We ran revPBE on HfZrCN in Cm, No. 8 (+3% biaxial (010) strain at constant perpendicular cell length) and found that its mean density of states in a window of roughly ±0.2 eV centred on E_F is 0.265 states/eV per atom, its energy relative to the unstrained structure is 38.14 meV/atom and its mean biaxial stress (tension positive) is 15.12 GPa.

When indium gallium aluminum phosphide (InGa4AlP6) in P3m1, No. 156 is calculated with MACE-MPA-0 (machine-learned potential) (remark: without LO-TO splitting), the highest phonon wavenumber at q = 0 (without LO–TO splitting) is 419 1/cm.

We ran r2SCAN on tantalum niobium carbide (TaNbC2) in P4/mmm, No. 123 (-0.75% axial strain in the [110] direction) and found that its mean density of states in a window of roughly ±0.2 eV centred on E_F is 0.320 states/eV per atom, its average electron speed at the Fermi level is 9.068 10⁵ m/s, its energy relative to the unstrained structure is 0.956 meV/atom and its longitudinal stress in uniaxial tension (+) or compression (−) is -4.151 GPa.

When TiWSn4 in Fdd2 (+1.5% biaxial strain in the (001) plane) is calculated with PBEsol, the mean density of states in a window of roughly ±0.4 eV centred on E_F is 0.586 states/eV per atom, the energy relative to the unstrained structure is 5.812 meV/atom and the mean biaxial stress (tension positive) is 3.030 GPa.

We ran rev-vdW-DF2 on AlTi6SiC4 in P-6m2, No. 187 (+3% biaxial strain parallel to (0001)) (remark: doubtful: the average over energy may be far from the value at the Fermi level itself, and can even change the other way) and found that its mean density of states in a window of roughly ±0.4 eV centred on E_F is 0.333 states/eV per atom.

When HfTi2SiO8 in P2/m is calculated with optB88-vdW, the hole effective mass m_h* harmonically averaged over directions is 1.855 m0.

When intermetallic NbNiAl2 in I-4m2, No. 119 (+3% biaxial strain parallel to (001)) is calculated with PBEsol, the frequency of the lowest Γ-point optical mode (negative values denote imaginary frequencies) is 117.7 1/cm.

We ran PBEsol on Y3Si2Br in P-3m1, No. 164 and found that its volume is 24.7 Å^3/atom.

We ran r2SCAN on Pb2ZrTiO6 in P4/mmm and found that its volume is 13.3 Å^3/atom.

We ran rev-vdW-DF2 on MoZrSeTe3 in P3m1, No. 156 and found that its theoretical E_gap is 0.00 eV.

When magnesium zinc oxide (MgZnO2) in R3m, No. 160 (+3% biaxial (0001) strain at constant perpendicular cell length) is calculated with PBE, the energy relative to the unstrained structure is 18.68 meV/atom and the mean biaxial stress (tension positive) is 7.850 GPa.

We ran PBEsol on intermetallic Pt3Hg3ZnSn in Pmm2, No. 25 and found that its mean density of states in a window of roughly ±0.2 eV centred on E_F is 0.318 states/eV per atom.